{"compound": "InZr7", "space_group": "#225", "system": "neutral zirconium on the indium site (ZrIn), 32-atom supercell", "method": "r²SCAN", "DOS within ~0.4 eV of E_F [states/eV per atom]": 1.314}